Simulation summary

According to v2-sregTM, NbPtGe (010) in Pnma (9.8 Å thin film) has a D(E) averaged from about 0.2 eV below to about 0.2 eV above EF of 0.721 states/eV per atom. At the BLYP level, the (001) surface of Pd3PtGe2 in C2/c (3.8 Å film) shows a D(E) averaged from about 0.2 eV below to about 0.2 eV above EF of 0.416 states/eV per atom. At the HSE06 hybrid DFT level, the (11-20) surface of AgCuAl4 in P3m1 (8.5 Å film) (remark: doubtful) shows a D(E) averaged from about 0.2 eV below to about 0.2 eV above EF of 0.243 states/eV per atom. At the HSE06 hybrid DFT level, Zr2O (11-20) in P-3m1 (4.9 Å thin film) shows a D(E) averaged from about 0.2 eV below to about 0.2 eV above EF of 0.641 states/eV per atom. At the GGA-PBEsol level, V2WRh (110) in P4/mmm (6.4 Å thin film) shows a D(E) averaged from about 0.2 eV below to about 0.2 eV above EF of 1.297 states/eV per atom. At the r2SCAN+rVV10+SOC level, Ti3Ga (001) in Pmmn (10.2 Å thin film) shows a D(E) averaged from about 0.2 eV below to about 0.2 eV above EF of 0.880 states/eV per atom. According to r2SCAN meta-GGA, the (10-10) surface of Y3Sb2S in P-3m1 (14.4 Å film) (remark: doubtful) has a D(E) averaged from about 0.2 eV below to about 0.2 eV above EF of 0.411 states/eV per atom. According to DFT-LDA, a sheet of WReO6 in Amm2 (2 layers) has a D(E) averaged from about 0.2 eV below to about 0.2 eV above EF of 0.310 states/eV per atom. According to GGA-PBEsol, InBi (11-20) in P-6m2 (15.4 Å thin film) has a D(E) averaged from about 0.2 eV below to about 0.2 eV above EF of 0.454 states/eV per atom. At the HSE06 hybrid DFT level, Fe3As (111) in Pm-3m (4.1 Å thin film) shows a D(E) averaged from about 0.2 eV below to about 0.2 eV above EF of 0.257 states/eV per atom and a maximum local spin moment of 3.171 μ_B. According to HSE06 hybrid DFT, FeSi2 (001) in P4/mmm (5.1 Å thin film) has a D(E) averaged from about 0.2 eV below to about 0.2 eV above EF of 0.366 states/eV per atom. According to GGA-PBEsol, the (010) surface of Au3In5Sb in Imm2 (7.0 Å film) has a D(E) averaged from about 0.2 eV below to about 0.2 eV above EF of 0.416 states/eV per atom. At the HSE06 hybrid DFT level, TiIrAu (100) in C2/m (17.4 Å thin film) shows a D(E) averaged from about 0.2 eV below to about 0.2 eV above EF of 0.487 states/eV per atom. At the GGA-PBEsol level, a (110)-oriented film of WRu2Si (thickness: approx. 8 Å, indexing: ordered cell) shows a D(E) averaged from about 0.2 eV below to about 0.2 eV above EF of 0.772 states/eV per atom. According to GGA-PBEsol, Y3Pd2Sn3 (10-10) in P-62m (6.5 Å thin film) (remark: doubtful) has a D(E) averaged from about 0.2 eV below to about 0.2 eV above EF of 0.752 states/eV per atom. At the HSE06 hybrid DFT level, V2MoMn (110) in Fm-3m (4.2 Å thin film) shows a D(E) averaged from about 0.2 eV below to about 0.2 eV above EF of 0.780 states/eV per atom. According to WC, DyNi2P2 in I4/mmm has a D(E) averaged from about 0.2 eV below to about 0.2 eV above EF of 3.222 states/eV per atom, a spin polarisation near the Fermi level of -89.67 % and a maximum local spin moment of 4.727 μ_B. According to GGA-PBEsol, Sc2Cu2Sn (100) in Cmmm (8.3 Å thin film) (remark: doubtful) has a D(E) averaged from about 0.2 eV below to about 0.2 eV above EF of 0.967 states/eV per atom. According to r2SCAN meta-GGA, Ag2Al (010) in Cm (4.4 Å thin film) has a D(E) averaged from about 0.2 eV below to about 0.2 eV above EF of 0.405 states/eV per atom. According to WC, the (10-10) surface of CoMoP2 in P63/mmc (14.2 Å film) has a D(E) averaged from about 0.2 eV below to about 0.2 eV above EF of 0.580 states/eV per atom. At the r2SCAN+rVV10 level, MnNiSn (11-20) in P6_3/mmc (8.6 Å thin film) shows a D(E) averaged from about 0.2 eV below to about 0.2 eV above EF of 0.505 states/eV per atom, a spin polarisation near the Fermi level of -25.06 % and a maximum local spin moment of 4.127 μ_B. At the optB88-vdW level, the (100) surface of Pd2CuIn in I4/mmm (6.1 Å film) shows a D(E) averaged from about 0.2 eV below to about 0.2 eV above EF of 0.368 states/eV per atom. At the HSE06 hybrid DFT level, TaCu2 in P6/mmm shows a D(E) averaged from about 0.2 eV below to about 0.2 eV above EF of 0.234 states/eV per atom and an average vF of 6.670 10⁵ m/s. At the mBEEF level, CaNi2Ga2 in P4/nmm shows a D(E) averaged from about 0.2 eV below to about 0.2 eV above EF of 0.568 states/eV per atom.